Simulation summary

[r2SCAN+rVV10//rev-vdW-DF2] reaction H2* + F* → HF* + H* on Ru(0001) (remark: the same calculation in rev-vdW-DF2 missed its lab check): Ea relative to separately adsorbed reactants = 0.52 eV
[LDA on r2SCAN+rVV10 geometries] shorted MIM capacitor with a wurtzite Al0.67Sc0.33N(0001) dielectric and Al(111) electrodes, 8 cation planes thick, ordered alloy with zigzag chains of the rarer cation, fcc Al strained to fit the film, abrupt single-domain model, with 1/3 O added for each outermost cation at its top interface, polarized toward the top interface (remark: not checked against measurements; an electrode reconstructed; an electrode reconstructed in the reference capacitor; includes any change in the interface's reconstruction): oxidation energy of the stoichiometric interface (relative to O2 at 0 K, uncorrected) = -5.14 eV per O added
[PBEsol with a finer k-mesh on r2SCAN+rVV10 geometries] shorted AlN thin-film capacitor (wurtzite structure, (0001) orientation) with WN(0001) electrodes terminated by tungsten, 8 cation planes thick, NiAs-type WN strained to fit the film, abrupt single-domain model (remark: the same calculation in HSE06 missed its lab check): electron barrier Φe at the interface with negative bound polarization charge = 1.87 eV, electron barrier Φe at the interface with positive bound polarization charge = 2.58 eV, hole SBH at the interface on the tail side of the polarization vector = 2.37 eV, EF − EV at the interface that the polarisation points towards = 1.66 eV
[PBEsol + Landauer transport] S at the Σ17 (410)[001] symmetric tilt grain boundary in fcc Cu, substituting for Cu, 1.26 solute atoms per nm² (remark: the same calculation in r2SCAN missed its lab check on pure metals' clean boundaries; may not be converged): solute-induced increase in specific grain boundary resistance = 0.15 fΩ m², RA product = 0.278 fΩ m², mean electron reflection probability = 24.0 %, areal Landauer conductance = 0.8650 ×10¹⁵ S/m²
[r2SCAN+rVV10 on rescaled r2SCAN geometries] cubic V (Im-3m), N at an interstitial site, under 1 bar of N2, if no compound forms (remark: the same calculation in r2SCAN missed its lab check on heats of solution; run without spin, though r2SCAN would give the crystal moments; beyond the dilute limit, so only a formal value): base-10 logarithm of the solid solubility of nitrogen at 100 °C in atoms per matrix atom = 41.8, base-10 logarithm of the solid solubility of nitrogen at 400 °C in atoms per matrix atom = 21.3, base-10 logarithm of the solid solubility of nitrogen at 800 °C in atoms per matrix atom = 11.9
[HSE06 on r2SCAN geometries] amorphous InGaZnO4 (cooled at 270 K/ps), O atom (bonded to 3 In at 2.09 to 2.23 Å), defect-free, quenched sample 4 (remark: such values missed their lab check; a learned potential made the glass): nuclear quadrupole coupling constant C_Q of ¹⁷O = 3.92 MHz
[r²SCAN] rutile GeO2, Ru at an interstitial site, in the lowest form on its migration path (remark: a rival form or path lies close; not checked against measurements): defect relaxation volume in charge state +2 at EF = E_VBM = 20.1 Å3, defect relaxation volume in charge state +2 at EF = E_CBM = 36.6 Å3
[CCSD(T)//ωB97X-D3(BJ)] reaction NiCl2(NH3)(g) → NiCl(NH3)(g) + Cl(g) (remark: not checked against measurements): bond dissociation energy at 0 K = 3.21 eV
[ωB97X-D3(BJ)] gaseous HfF2, name: hafnium difluoride: harmonic wavenumber of normal mode 1 of 3 in order of increasing frequency = 91 cm⁻¹, harmonic wavenumber of normal mode 2 of 3 in order of increasing frequency = 650 cm⁻¹, harmonic wavenumber of normal mode 3 of 3 in order of increasing frequency = 658 cm⁻¹
[HSE06] Al0.25Ga0.75N grown pseudomorphically on GaN(0001), N atom (bonded to 4 Ga at 1.95 Å; 1.0 Å into the Al0.25Ga0.75N from the interface at the Ga face (0001) of GaN) in a stack (remark: one small model of the interface; the alloy is an ordered stand-in): ground-state intrinsic atomic orbital (IAO) charge on the nitrogen atom = -0.86 e
[PBEsol + Boltzmann transport] tetragonal Au2Be (I4/mmm) (remark: the same calculation in r2SCAN missed its lab check): phonon-limited electrical resistivity along a at 373 K = 8.67 μΩ-cm, phonon-limited electrical resistivity along c at 373 K = 8.87 μΩ-cm, phonon-limited electrical resistivity at 373 K, averaged over directions = 8.74 μΩ-cm
[transition-state theory on r2SCAN+rVV10] Mo(110) with 3.6 F per nm² on its terrace, etch step *MoF + *F → MoF2(g) (the Mo is an adatom, and takes F from the terrace), 1.12 nm² cell (remark: not checked against measurements; a higher saddle may lie on the way; the products lie above the transition state): decimal logarithm of the rate constant for surmounting the barrier (s⁻¹) at T = 25 °C = -1.0, decimal logarithm of the rate constant for surmounting the barrier (s⁻¹) at T = 250 °C = 4.7, decimal logarithm of the rate constant for surmounting the barrier (s⁻¹) at T = 600 °C = 7.7
[r2SCAN ΔSCF on HSE06+D3(BJ) geometries] Al2O3 (amorphous) on MoS2 (monolayer), O atom (bonded to 2 Al at 1.68 to 1.72 Å with an angle of 119°; 3.1 Å from the defect's centre; 2.1 Å into the amorphous Al2O3 from the interface) at an O dangling bond (backed by two Al) with added H (charge 0; 1.7 Å into the amorphous Al2O3 from the interface) in a stack (remark: atoms' shifts narrowly missed their lab check; one small model of the interface; includes a wider rearrangement of the stack): defect-induced shift in the O 1s binding energy of the same atom = -2.06 eV
[PBE0-D3(BJ)//ωB97X-D3(BJ)] appearance of Cl⁺ from gaseous CCl3I under electron impact (co-products: CCl2I + 2 e⁻): reaction threshold energy from thermochemistry at 0 K = 15.72 eV
[r2SCAN + Boltzmann transport with a constant mean free path] tetragonal Pt5AlP (P4/mmm), r2SCAN structure (remark: not checked against measurements): transverse orbital magnetoresistance Δρ/ρ at Bλ = 100 T nm (averaged over three axes) = 1.4 %, transverse orbital magnetoresistance Δρ/ρ at Bλ = 1000 T nm (averaged over three axes) = 45 %, relative resistivity change from orbital motion in a longitudinal magnetic field, averaged over three axes at Bℓ = 100 T nm = 0.38 %, relative resistivity change from orbital motion in a longitudinal magnetic field, averaged over three axes at Bℓ = 1000 T nm = 10 %
[DD-PBE0 on HSE06 geometries] diamond cubic Si, pair made of C at an interstitial site and C at an interstitial site, charge -1, spin 1/2, about Cs symmetry, nucleus: Si with 4 Si at 2.32 to 2.36 Å, 3.14 Å from the atom with the most spin, mean of 2 alike: spin density integrated over the atom's Voronoi cell = 0.035 electrons
[r2SCAN+rVV10] polar orthorhombic (Pca2_1) HfO2, Sc on 6.25% of cation sites, compensating O vacancies on 1.56% of O sites, uncompensated O vacancies on 1.56% of O sites, stress-free, one quasi-random Hf30Sc2O62 cell, single domain, axis 1 the long one and 3 along the polarization as counted from fluorite (remark: not checked against measurements): elastic modulus C44 = 90 GPa, elastic modulus C55 = 91 GPa, elastic modulus C66 = 126 GPa
[r2SCAN+rVV10] AlN(000-1)-(2×2)-Al_ad, clean surface, reaction Ga(CH3)3(g) → Ga(CH3)2* + CH3* (dissociative adsorption; Ga(CH3)2 goes to the N rest atom and CH3 to the Al adatom) at an adatom and the nearest rest atom (bare Al and bare N), 1.00 nm² cell: net Bader charge of the reacting N atom at the saddle point = -2.30 e, net Bader charge of the reacting Al atom at the saddle point = 2.45 e, net Bader charge of the reacting Ga atom at the saddle point = 1.46 e, net Bader charge of the reacting C atom at the saddle point = -0.62 e
[optB88-vdW//rev-vdW-DF2] RhH(PF3)4 adsorbed on Al/Rh-terminated RhAl(110) (remark: the same calculation in rev-vdW-DF2 missed its lab check): adsorption energy E_ads (negative = bound) = -0.78 eV, formation energy referenced to solid Rh and gas-phase HF, PH3 and H2 = -8.78 eV
[detailed balance with unit sticking on optB88-vdW//rev-vdW-DF2] AlCl2I adsorbed on the Al/Co termination of CoAl(110) (remark: the same calculation in rev-vdW-DF2 missed its lab check on binding energies; a pose with a barely broken bond is lower; some starts fell apart, so it may be short-lived): log10 of the rate constant for desorption in s⁻¹ at 200 °C = -8.4, log10 of the rate constant for desorption in s⁻¹ at 300 °C = -4.1, log10 of the rate constant for desorption in s⁻¹ at 400 °C = -1.0
[HSE06] cubic Cu2O (Pn-3m), Ti at an interstitial site (remark: this charge state isn't settled): Ti–O nearest-neighbour bond length for charge +3 = 1.99 Å, Ti–O nearest-neighbour bond length for charge +2 = 1.80 Å
[LDA] polar orthorhombic (Pca21) HfO2 with La on 6.25% of the cation sites and Mo on 3.12% of the cation sites, stress-free, one quasi-random Hf29La2MoO64 cell (remark: not checked against measurements): a-axis lattice constant = 5.209 Å, b lattice parameter = 5.020 Å, c-axis lattice constant = 5.035 Å
[ωB97M-V/SMD//B3LYP-D4 with 12 explicit outer waters] complexation reaction [SiF(OH)3] + HF → [SiF2(OH)2(H2O)] in water (remark: not checked against measurements, and ωB97M-V/SMD's mean absolute error on binding constants is 1.8 log units): log K value for the reaction at 25 °C = 0.4, standard reaction Gibbs energy at 25 °C = -2.0 kJ mol⁻¹
[transition-state theory on optB88-vdW//r2SCAN+rVV10] bare Pt(111), reaction [C4H9S]* + HfCl4 → Cl* + [C4H9S]HfCl3 at a full inhibitor layer of butanethiol (bound by BuSH → C4H9S* + ½ H2; 5.4 per nm²), less one molecule per cell,, 1.67 nm² cell, gas at 10 Pa (remark: not checked against measurements; no saddle was found; the products lie above the transition state; with estimated vibrations): log10 of the reaction probability at 250 °C = -6.1